Computed values

Mo [Im-3m], freestanding (100) thin film (t = 1.1 nm), 7-atomic-layer slab, ordered N adsorption on the top side at a coverage of 10.1 × 10¹⁴ atoms/cm², conduction along [011] at 300 K by PBEsol on rescaled r²SCAN geometries (remark: not checked against measurements; for the clean film: functionals differ widely on its moments) -> ratio to the clean film's ballistic conductance (along the same crystal direction) 0.764
TiSi₂ [Fddd], freestanding (001) thin film (t = 1.07 nm), axes a, b, c in increasing length, film of 5 atomic layers with an ordered N adsorbate layer of 5.1 atoms per nm² on top, conduction along [100] at 300 K by PBEsol on rescaled r²SCAN geometries (remark: not checked against measurements; for the clean film: functionals differ widely on its moments) -> ratio to the clean film's ballistic conductance (along the same crystal direction) 0.862
Ir [Fm-3m], freestanding (110) thin film (t = 0.68 nm), 5-atomic-layer slab, ordered N adsorption on the top side at a coverage of 9.5 × 10¹⁴ atoms/cm², conduction along [001] at 300 K by PBEsol + non-self-consistent spin-orbit coupling on rescaled r²SCAN geometries (remark: not checked against measurements; for the clean film: functionals differ widely on its moments) -> ratio to the clean film's ballistic conductance (along the same crystal direction) 0.731
CoSi [P2₁3], freestanding (100) thin film (t = 0.66 nm), 12 atomic planes, top and bottom Co/Si-terminated and truncated 0.87 Å above the next Co/Si plane, ordered O adatoms on the top face at a coverage of 5.2 nm⁻², 300 K, in-plane transport along the better-conducting <100> axis by RPBE on rescaled r²SCAN geometries (remark: not checked against measurements; for the clean film: functionals differ widely on its moments; for the clean film: very sensitive to the Fermi level) -> ratio to the clean film's ballistic conductance (along the same crystal direction) 0.733
MoP [P-6m2], free-standing 0.8 nm thick (0001) film, 5 atomic layers, both faces Mo-terminated, with 5.5 N atoms/nm² adsorbed in an ordered layer on the top face, 300 K, current along [1-100] by DFT-r2SCAN (remark: not checked against measurements; for the clean film: magnetic here, unlike the bulk, perhaps spuriously; for the clean film: functionals differ widely on its moments) -> ratio to the clean film's ballistic conductance (along the same crystal direction) 0.567
Rh [Fm-3m], freestanding (111) thin film (t = 1.1 nm), 5-atomic-layer slab, ordered Cl adsorption on the top side at a coverage of 8 × 10¹⁴ atoms/cm², conduction along [1-21] at 300 K by RPBE on rescaled r²SCAN geometries (remark: not checked against measurements; the adsorbed atoms are so close that they probably repel and overlap; for the clean film: functionals differ widely on its moments) -> ratio to the clean film's ballistic conductance (along the same crystal direction) 0.850
NiSi₂ [Fm-3m], freestanding (111) thin film (t = 0.62 nm), 6 atomic layers thick, terminated on each side by Si 0.78 Å above the next Ni plane before relaxation, ordered top-side Cl adsorption at 8×10¹⁴ atoms/cm², [1-21] transport at 300 K by RPBE on rescaled r²SCAN geometries (remark: not checked against measurements; for the clean film: a slightly lower magnetic state may exist) -> ratio to the clean film's ballistic conductance (along the same crystal direction) 0.980
NbAs [I4₁md], freestanding (001) thin film (t = 0.59 nm), non-symmetric slab, 4 layers of atoms, niobium-terminated upper face decorated with ordered chlorine adatoms (8.3 nm⁻²), at 300 K, current parallel to the more resistive <100> axis in the film plane by DFT-r2SCAN (remark: not checked against measurements; for the clean film: magnetic here, unlike the bulk, perhaps spuriously) -> ratio to the clean film's ballistic conductance (along the same crystal direction) 0.794
TaN [P-6m2], freestanding (0001) thin film (t = 0.72 nm), conduction along [1-100] at 300 K, ordered array of 6.7 chlorine adatoms per nm² on the upper face of 5 atomic layers ending in tantalum on both sides by PBEsol on rescaled r²SCAN geometries (remark: not checked against measurements; a slightly lower magnetic state may exist; the adsorbed atoms are so close that they probably repel and overlap; for the clean film: functionals differ widely on its moments) -> ratio to the clean film's ballistic conductance (along the same crystal direction) 0.557
MoSi₂ [I4/mmm], freestanding (001) thin film (t = 0.78 nm), 6 atomic layers thick, terminated on each side by Si 1.29 Å above the next Mo plane before relaxation, ordered top-side O adsorption at 9.7×10¹⁴ atoms/cm², [110] transport at 300 K by RPBE on rescaled r²SCAN geometries (remark: not checked against measurements; partly reconstructed from the ideal cut; for the clean film: very sensitive to the Fermi level) -> ratio to the clean film's ballistic conductance (along the same crystal direction) 0.776
NiAl [Pm-3m], freestanding (100) thin film (t = 0.72 nm), conduction along [011] at 300 K, ordered array of 6.1 fluorine adatoms per nm² on the upper face of 5 atomic layers ending in aluminum on both sides by DFT-r2SCAN (remark: not checked against measurements; for the clean film: a slightly lower magnetic state may exist) -> ratio to the clean film's ballistic conductance (along the same crystal direction) 0.658